Simulation summary

1. an extra O atom in amorphous Ta50C25N25, in one cell, at the most stable site, with nearby atoms Ta 1.99, Ta 2.01, Ta 2.21 Å away, without zero-point energy: r2SCAN (remark: not checked against measurements; a most stable site has a host atom moved to another place, and a lower one may have been missed; a learned potential made the glass) solution energy E_sol at the lowest-energy site (per atom, referenced to triplet O2 gas) -4.05 eV
2. amorphous InZnO_x (In/Zn = 5/1), O atom (bonded to 4 In; 2.74 Å from the defect) at interstitial H (charge -1; as H on metal; nearest metals Zn at 1.7 Å, In at 2.2 Å, In at 2.4 Å, Zn at 3.1 Å and In at 3.1 Å): r2SCAN (remark: such values missed their lab check; a learned potential made the glass; usually not the lowest form at this charge; includes a lasting rearrangement of the glass) ¹⁷O C_Q -2.26 MHz, quadrupole asymmetry parameter η 0.39
3. OH/H-terminated GaN(10-10) (one OH on each top-layer Ga, one H on each top-layer N), Cl atom (bonded to Ga of the surface; accepting an H bond from O) of reacted SiMe3Cl (split into C3H10OSi (with OH from the slab, with no bond to the surface) and Cl (on Ga)), coverage 1.01 per nm²: HSE06 ΔSCF on r2SCAN+rVV10 geometries (remark: not checked against measurements; other products may be lower) Cl 2p3/2 binding energy shift relative to Cl bonded to Si in gas-phase trimethylchlorosilane -1.36 eV
4. Si2Cl6 on clean Si0.5Ge0.5(100)-p(2×2) with buckled dimers, coverage 0.82 per nm², intact: ωB97M-V//r2SCAN+rVV10 (remark: the same calculation in r2SCAN+rVV10 missed its lab check; one random arrangement of the alloy; at best metastable, as a reacted form is lower in r2SCAN+rVV10) adsorption energy (negative if bound) -0.94 eV
5. α-cristobalite SiO2(101) with 4.9 single silanols per nm², band of the O-H stretch of weakly hydrogen-bonded OH bonded to Si (the higher in wavenumber of 2 such; one mode per cell) at the reacting site before the step O-Hf(C5H5)2Cl* + H2O → O-Hf(C5H5)2(OH)* + HCl (earlier: HfCp2Cl2 binds at O-H and loses Cl as HCl), 1.6 nm² cell: r2SCAN+rVV10 (remark: not checked against measurements) out-of-plane IR intensity per cell 6.3 km/mol
6. 4H-SiC (space group P63mc), Be on Si's site next to Ti on Si's site, 4H polytype, charge -1, spin 1/2, on the hexagonal site of Si and the quasi-cubic site of Si, about C1 symmetry, nucleus: Be with 3 C at 1.82 to 1.84 Å, part of the defect, 2.25 Å from the atom with the most spin: HSE06 ⁹Be isotropic hyperfine interaction constant a 3.51 MHz, dipolar hyperfine coupling constant T of ⁹Be (A∥ = a_iso + 2T) -1.52 MHz, C_Q(⁹Be) 1.61 MHz, η 0.11, integrated spin magnetization in the atom's Voronoi volume 0.055 electrons, s-projected spin magnetization within the atom's PAW sphere -0.002 electrons
7. clean (110) surface of molybdenum, surface Mo atom (bonded to 10 Mo, and to Si of the adsorbate; level with the adsorbate-free surface's top heavy atom; one of 2 alike) beside reacted SiH3 (split into SiH (on Mo) and 2 × H (on Mo)), coverage 0.89 per nm²: r2SCAN on r2SCAN+rVV10 geometries (remark: other products may be lower) ground-state partial charge on Mo from Bader analysis -0.02 e, Bader charge on core-ionised Mo, counting the hole's positive charge -0.51 e, range (max − min) of Mo 3d5/2 shifts over like atoms in the initial-state approximation 0.25 eV
8. a single Fe adatom at a B step (with a triangular microfacet) of Ru(0001): PBEsol (remark: the same calculation in r2SCAN+rVV10 missed its lab check on metal adatoms) adsorption energy at the base of the step, with respect to an isolated atom (negative means binding) -5.417 eV
9. CH3CH(CH2)CH3-covered Al/Cu-terminated θ-CuAl2(101) surface, 1.41 nm² cell: rev-vdW-DF2 (remark: the surface itself rearranges) Φ at 5.0 adsorbates per nm² 3.90 eV, Δq_Bader per adsorbate (mean, negative for electron gain) at 5.0 nm⁻² -0.67 e, Φ at 5.7 adsorbates per nm² 3.90 eV, Δq_Bader per adsorbate (mean, negative for electron gain) at 5.7 nm⁻² -0.67 e
10. diffusion of the interstitial N along the Σ11 (113)[1-10] symmetric tilt grain boundary in fluorite NiSi2: PBEsol (remark: not checked against measurements; some host atoms leave their sites in the lowest form) segregation energy relative to the same defect in bulk NiSi2 (negative = favourable) -1.70 eV
11. amorphous HfO2 on amorphous In3GaZn2O8, Ga atom (bonded to 4 O at 1.85 to 1.89 Å and 1 F at 2.17 Å; bonded to the added F; 3.6 Å into the amorphous In3GaZn2O8 from the interface) at an O vacancy with added F (charge +1; 2.8 Å into the amorphous In3GaZn2O8 from the interface) in a stack: r2SCAN ΔSCF on HSE06 geometries (remark: atoms' shifts narrowly missed their lab check; one small model of the interface) ΔBE(Ga 2p) vs. the interior mean of defect-free amorphous In3GaZn2O8 0.75 eV
12. a-InGaZnO (In:Ga:Zn = 1:3:6), Zn atom (neighbours O at 1.98, 2.02 and 2.04 Å; H at 1.67 Å; nearest metal Zn at 2.86 Å; 1.67 Å from the defect) at an O vacancy holding one H (charge -1; as H on metal; the missing O was bonded to 1 Ga and 3 Zn; nearest metals Zn at 1.5 Å, Ga at 1.7 Å, Zn at 2.0 Å, Zn at 2.3 Å and Ga at 3.4 Å): LAK ΔSCF on r2SCAN geometries (remark: not checked against measurements; a learned potential made the glass; metals trap two of the electrons, and in HSE06 such forms are almost never as stable as charge +1; without the cell's charged background, about 0.2 eV higher per unit of positive charge) Zn 2p BE shift vs. mean Zn BE of the defect-free film 0.46 eV
13. gallium monophosphide (GaP) (space group F-43m, #216), knocked-on phosphorus atom, bonded to 4 Ga, 144-atom cell at 0 K, kicked about 3° off [100], 52° from pointing at a bonded neighbour, on a line that passes 1.8 Å from the Ga atom 4.2 Å ahead, one trajectory after a recoil of 13.1 eV: PBEsol on r2SCAN geometries (remark: not checked against measurements) stored energy of the relaxed damage 6.71 eV
14. iron monoaluminide (FeAl) (space group Pm-3m, #221), in shear on (110) along [001], other stresses relaxed: r2SCAN (remark: a lower, probably false magnetic state was set aside; run without spin, though a magnetic state lies lower at the highest stress) lowest phonon frequency at 14% shear strain (small-supercell wavevectors, translational modes excluded, negative if imaginary) 0.77 THz
15. amorphous In2O3, O atom (bonded to 3 In at 2.03 to 2.16 Å), defect-free, quenched sample 5: LAK on r2SCAN geometries (remark: such values missed their lab check; a learned potential made the glass) ¹⁷O C_Q 4.15 MHz
16. bare Al(111), ordered monolayer of the carboxylic acid C7HF5O2 (R-COOH → RCOO* + ½ H2, R = pentafluorophenyl): rev-vdW-DF2 (remark: not checked against measurements; a thicker slab binds a little more weakly; a small difference, which magnifies errors) grafting energy per additional molecule between grafting densities of 2.90 and 3.63 nm⁻² (negative = favourable) -2.9 eV, grafting energy per additional molecule between grafting densities of 3.63 and 4.15 nm⁻² (negative = favourable) -2.5 eV
17. (0001)-oriented β-Si3N4 with 6.0 NH2 and 6.0 NH surface species per nm², band of the N-H stretch of hydrogen-bonded NH2 bonded to Hf and Si (one mode per cell) at the reacting site after the step N-HfCl2(NH2)* + NH3 → N-HfCl(NH2)2* + HCl (earlier: HfCl4 binds at N-H and loses Cl as HCl, then NH3 replaces the grafted group's Cl with NH2, releasing HCl), 1.5 nm² cell: rev-vdW-DF2 (remark: not checked against measurements; the product may have lower forms) out-of-plane IR intensity per cell 14 km/mol
18. amorphous InZnO_x (In/Zn = 1/1), Zn atom (bonded to 4 O; 2.13 Å from the defect) at an O vacancy (charge +2; the missing O was bonded to 1 In and 2 Zn; nearest metals Zn at 2.1 Å, Zn at 2.1 Å, In at 2.5 Å, In at 3.4 Å and Zn at 3.5 Å): LAK on r2SCAN geometries (remark: such values missed their lab check; a learned potential made the glass) QCC C_Q for Zn-67 -18.0 MHz
19. hydroxylated (-111) surface of monoclinic HfO2 with 2.3 terminal OH/nm² and 2.3 bridging OH/nm², band of the antisymmetric Hf-O stretch of O bonded to three Hf and Mo (mixed with the Mo-O stretch of O bonded to three Hf and Mo; the highest in wavenumber of 3 such; one mode per cell) at the reacting site after the step O-MoF5* + H2O → O-MoF4(OH)* + HF (earlier: MoF6 binds at O-H and loses F as HF), 1.3 nm² cell: PBEsol (remark: not checked against measurements; other bonds also changed, which the equation doesn't show; the product may have lower forms; less sure, as it couples to atoms that were held) out-of-plane IR intensity per cell 19 km/mol
20. monoclinic ZrO2 (space group P21/c), N on O's site next to Ta on Zr's site, charge +1, spin 1/2, on the O site with 3 Zr at a mean 2.09 Å, about C1 symmetry, nucleus: Zr with 6 O at 2.03 to 2.26 Å and 1 N at 2.25 Å, 2.25 Å from the atom with the most spin: r2SCAN on HSE06 geometries (remark: not checked against measurements; this charge is never the stable one) ⁹¹Zr quadrupole coupling constant C_Q -25.7 MHz
21. InMe3 adsorbed on fluorinated anatase TiO2(001), with 4.7 terminal F per nm², coverage 0.78 per nm², intact: r2SCAN+rVV10 (remark: the real surface's reconstruction is left out; a bond of the surface opens) net Bader charge of the adsorbate 0.37 e, adsorption-induced change in vacuum level, ΔE_vac -1.44 eV
22. aluminium nitride (AlN), Hf substitutional on Al next to an Al-site vacancy (Hf_Al–V_Al), charge -1, spin 1/2, about C1 symmetry, nucleus: Al with 4 N at 1.88 to 1.90 Å, 4.6 Å from the atom with the most spin: DD-PBE0 on HSE06 geometries (remark: the isotropic part lacks core polarization) isotropic ²⁷Al HFCC 5.61 MHz, ²⁷Al anisotropic hyperfine constant b (A∥ = a + 2b) 1.10 MHz
23. (0001) face of bare cobalt, ordered monolayer of the phosphonic acid C6H6F9O3P (R-PO(OH)2 → RPO3H* + ½ H2, R = 1H,1H,2H,2H-perfluorohexyl), 2.72 molecules per nm², 1 per cell: BEEF-vdW on rev-vdW-DF2 geometries (remark: this kind of calculation missed its lab check; such changes were mostly too negative) work function change upon coating -0.96 eV
24. amorphous HfSiO4, reaction Si-O + H2S → Si-SH + H-O of one molecule with one Si-O bond, lowest found in a search over such bonds: rev-vdW-DF2 on r2SCAN+rVV10 geometries (remark: the same calculation in r2SCAN+rVV10 missed its lab check on reaction energies; a learned potential made the glass; the search is unsure in glasses with a metal; the attacked bond doesn't fully break) energy of reaction from the separated gas molecule and glass, negative when energetically favored -0.11 eV
25. gas-phase ion-pair formation e⁻ + MgCl(NEt2) → MgCl⁻ + NEt2⁺ (rearranged) + e⁻: CCSD(T)//ωB97X-D3(BJ) (remark: not checked against measurements) 0 K thermochemical limit for the reaction 6.66 eV
26. zirconium (Zr) (space group P6_3/mmc, #194), Au diffusion via vacancies, on Zr's site, paired with a vacancy of Zr: r2SCAN (remark: not checked against measurements) migration energy in the (001) plane 0.91 eV, upper bound on the migration barrier for three-dimensional diffusion 1.05 eV, energy of the highest solute–vacancy exchange transition state above the lowest-energy solute–vacancy pair 0.91 eV, E_b(solute–vacancy), with E_b > 0 for attraction 0.15 eV
27. amorphous In-Ga oxide (In:Ga = 1:5), Ga atom (with a share of the trapped electrons; neighbours O at 1.91, 1.92, 1.99 and 2.01 Å; nearest metal Ga at 2.80 Å; 1.83 Å from the defect) at an O vacancy holding one H (charge -1; as H on metal; the missing O was bonded to 4 Ga; nearest metals Ga at 1.4 Å, Ga at 1.8 Å, Ga at 2.3 Å, Ga at 2.5 Å and Ga at 3.3 Å): LAK on r2SCAN geometries (remark: such values missed their lab check; a learned potential made the glass; it may ionize in a larger cell; metals trap two of the electrons, and in HSE06 such forms are almost never as stable as charge +1) C_Q (e²qQ/h) of ⁷¹Ga 18.3 MHz, quadrupole asymmetry parameter η 0.55
28. acid hydrolysis of the Nb–O bond in the Nb2O5 cluster model NbO(OH)2-ONbO(OH)2 by aqueous H3O⁺, 3 further explicit waters, etchant at 1 mol/L, hydrolysis: ωB97M-V/C-PCM//B3LYP-D4 (remark: this method missed its lab check; the metal has fewer neighbors than in many solids, so may react far more easily than its film; the metal may hold too few waters; ωB97M-V's barriers on metals are below measured ones; forms with a further bridge, which can be much lower, were left out) Gibbs energy of activation at 25 °C taken as the largest increase from the reactants or any preceding minimum 32.3 kJ mol⁻¹, log10(k_Eyring/s⁻¹) per bond at 25 °C with 1 mol/L etchant 7.1
29. Cr adatom on freestanding monolayer 1T-HfS2: dielectric-dependent range-separated hybrid r2SCAN (remark: a charge is only barely stable) q at E_F = E_VBM + E_g/2 1 e, upper end of the range of stable charges 2 e, most negative stable charge state -2 e
30. amorphous In-Ga-Zn oxide (In:Ga:Zn = 3:1:1), Zn atom (neighbours O at 1.94, 1.95 and 1.99 Å; H at 1.70 Å; nearest metal In at 3.04 Å; 1.7 Å from the defect) at an O vacancy holding one H (charge -1; as H on metal; the missing O was bonded to 2 In and 2 Zn; nearest metals Zn at 1.8 Å, Zn at 1.9 Å, In at 2.1 Å, In at 2.6 Å and Zn at 3.7 Å): LAK ΔSCF on r2SCAN geometries (remark: not checked against measurements; a learned potential made the glass; it may ionize in a larger cell; metals trap two of the electrons, and in HSE06 such forms are almost never as stable as charge +1; without the cell's charged background, about 0.2 eV higher per unit of positive charge) Zn 2p BE shift vs. mean Zn BE of the defect-free film 0.11 eV
31. single GaSe sheet on a polar monolayer In2Te3 substrate of the α-In2Se3 structure type, 2×2 on √3×√3 cells, rotated by 30°, the polar layer strained to fit, the polar layer's dipole towards GaSe, which lies on its fourfold side: rev-vdW-DF2 (remark: not checked against measurements) vacuum-to-vacuum electrostatic potential step (top minus bottom) 0.827 V
32. hydroxyl-covered (0001) face of alpha-Al2O3 bearing 15.3 bridged OH groups per square nanometre, Al atom (in C4H13AlN; bonded to 2 H and N, and to 2 O of the surface) of the adsorbed product of the step O-H* + AlH3(NEtMe2) → O-AlH2(NEtMe2)* + H2, coverage 0.73 per nm²: r2SCAN ΔSCF on r2SCAN+rVV10 geometries (remark: its lab check passed, but had no case like this; its calibration, in a metal, may not carry over; the product may have lower forms) binding energy E_b of the aluminum 2p3/2 level with respect to the vacuum level of the surface without adsorbates (calibrated to one measured line) 77.34 eV